[LAK on r2SCAN geometries] amorphous In-Ga-Zn-O (In:Ga:Zn = 1:4:1), O atom (bonded to 1 In and 3 Ga; 3.20 Å from the defect) at an O vacancy (charge +2; the missing O was bonded to 3 Ga; nearest metals Ga at 1.6 Å, Ga at 2.3 Å, Ga at 3.0 Å, Ga at 3.2 Å and Ga at 3.3 Å) (remark: such values missed their lab check; a learned potential made the glass; includes a lasting rearrangement of the glass): quadrupole coupling C_Q of ¹⁷O = -3.41 MHz
[PBEsol on r2SCAN geometries] Ti3AlC(001)/monoclinic HfO2(001)/Ti3AlC(001), Al on Ti's site (in the electrode's outer plane; nearest its centre are Al at 0.0 Å, O at 1.8 Å and C at 2.1 Å) in a stack (remark: atoms' shifts narrowly missed their lab check; one small model of the interface; the stack's own moments are left out): initial-state O 1s binding-energy shift caused by the defect (one atom 1.8 Å from the defect's centre) = -0.06 eV, initial-state C 1s binding-energy shift caused by the defect (one atom 2.1 Å from the defect's centre) = 0.06 eV, initial-state Al 2p binding-energy shift caused by the defect (one atom 2.7 Å from the defect's centre) = 0.17 eV, initial-state Al 2p binding-energy shift caused by the defect (one atom 2.8 Å from the defect's centre) = -0.01 eV, initial-state Ti 2p binding-energy shift caused by the defect (mean over 2 atoms 2.8 Å from the defect's centre) = -0.09 eV, initial-state Al 2p binding-energy shift caused by the defect (one atom 2.9 Å from the defect's centre) = 0.01 eV
[ωB97M-V//ωB97X-D3(BJ)] post-reaction complex of the gas-phase silylation Ti(CH3CH(CH3)O)4 + Si2H6 → Ti(CH3CH(CH3)O)3(SiH3) + SiH3OCH(CH3)2, in the singlet electronic state (remark: not checked against measurements): enthalpy at 298 K relative to the separated reactants = -1.2 kJ/mol
[PBEsol] Zn-doped Σ7 (111) twist grain boundary in fcc Cu, 0.86 at/nm² of solute (remark: the same calculation in r2SCAN missed its lab check): segregation energy from its most stable site in bulk Cu (negative if bound) (most stable site) = -0.07 eV